Simulation summary

rev-vdW-DF2 run on hcp Co (space group P63/mmc) finished: minimum Co-Co distance = 2.460 Å
DFT-r2SCAN run on Σ75 (7-51)[11-2] symmetric tilt grain boundary in fluorite CoSi2 (remark: a lower structure may exist) finished: minimum Co-Co distance = 2.59 Å, minimum Co-Si distance = 2.19 Å, minimum Si-Si distance = 2.38 Å
DFT-r2SCAN run on Σ11 (113) twin boundary in B20 CoSi finished: minimum Co-Co distance = 2.59 Å, minimum Co-Si distance = 2.15 Å, minimum Si-Si distance = 2.35 Å